Calculated properties

## OH-terminated α-cristobalite SiO₂(101) bearing 4.9 single Si–OH groups per square nanometer, C atom (in C13H17HfO4; bonded to H, O and 2 C) of the adsorbed product of the step O-Hf(MeCp)2(OMe)* + O3 → O-Hf(MeCp)(OMe)(MeCpO3)* (earlier: Hf(MeCp)2Me(OMe) binds at O-H and loses Me as CH4), coverage = 0.61/nm2
r2SCAN ΔSCF on r2SCAN+rVV10 geometries results
remark: not checked against measurements; the product may have lower forms
core-level C 1s binding-energy shift (relative to C bonded to H, 2 C and Hf in gaseous Hf(MeCp)2Me(OMe), 1.42, 1.42 and 2.50 Å from its heavy neighbours): 2.03 eV
initial-state part of the C 1s shift (relative to C bonded to H, 2 C and Hf in gaseous Hf(MeCp)2Me(OMe), 1.42, 1.42 and 2.50 Å from its heavy neighbours): 2.34 eV
final-state (screening) part of the C 1s shift (relative to C bonded to H, 2 C and Hf in gaseous Hf(MeCp)2Me(OMe), 1.42, 1.42 and 2.50 Å from its heavy neighbours): -0.31 eV

## Ru(0001), with a quarter layer of O in hcp hollows (2×2), C atom (bonded to H, 2 C and Ru; C-C 1.42 to 1.51 Å, C-Ru 2.21 Å; one of 3 alike) of intact adsorbed (benzene)(1,3-cyclohexadiene)ruthenium, coverage 0.99 per nm²
PBEsol ΔSCF on r2SCAN+rVV10 geometries results
remark: not checked against measurements; the hole is probably overscreened in this small cell
core-level C 1s binding-energy shift (relative to C bonded to H, 2 C and Ru in gaseous Ru(C6H6)(chd), 1.43, 1.52 and 2.16 Å from its heavy neighbours, after adding the adsorbate-free surface's work function): 0.01 eV